Computed values

- ordered Mg0.5Cd0.5O (R3m, rhombohedral), Cl_O, 3a (0, 0, 0.37): r²SCAN with HSE06 band edges E(1+/0) - E_VBM 2.12 eV, E_CBM - E(1+/0) 0.06 eV
- ordered CdSe0.25S0.75 (R3m, rhombohedral), Se_Cd, 3a (0, 0, 0.5): DD-RSH-CAM (remark: further charges may be stable) E(2+/1+) - E_VBM 0.35 eV, E_CBM - E(2+/1+) 1.88 eV, E(1+/0) - E_VBM 0.71 eV, E_CBM - E(1+/0) 1.51 eV, E(0/1-) - E_VBM 2.03 eV, E_CBM - E(0/1-) 0.19 eV
- ordered InAs0.75P0.25 (Pmm2, orthorhombic), Sn_In, 1a (0, 0, 0): r²SCAN+rVV10 with HSE06 band edges E(1+/0) - E_VBM 0.63 eV, E_CBM - E(1+/0) 0.00 eV
- CdBeSi2P4 (I-4, tetragonal), C_P: HSE06 (remark: further charges may be stable) E(1+/1-) - E_VBM 0.09 eV, E_CBM - E(1+/1-) 1.96 eV
- schafarzikite-type ZnSb2O4, Al_Zn: r²SCAN with HSE06 band edges E(1+/0) - E_VBM 3.49 eV, E_CBM - E(1+/0) 0.14 eV
- ordered Hf0.5Zr0.5O2 (Pc, monoclinic), La_Zr-W_Hf pair, long-range-ordered alloy: HSE06 (remark: some electrons of La_Zr–W_Hf(-5) may be the host's own; La_Zr–W_Hf(-5) may not be converged; La_Zr–W_Hf(-7) may not be converged; some electrons of La_Zr–W_Hf(-7) may be the host's own; the host may rearrange around La_Zr–W_Hf(-7)) E(5-/7-) - E_VBM 5.57 eV, E_CBM - E(5-/7-) 0.01 eV
- Bi2Mg2Ba (P-3m1, trigonal), K_Ba: DD-RSH-CAM E(0/1-) - E_VBM 0.02 eV, E_CBM - E(0/1-) 1.21 eV
- ordered In0.5Ga0.5N (I-42d, tetragonal), Mg_In: DD-RSH-CAM E(0/1-) - E_VBM 0.04 eV, E_CBM - E(0/1-) 1.56 eV